First-principles data

HfTeCl2 (space group R3m) was studied in TPSS, where its harmonic mean of the directional hole effective masses equals 0.553 m_0.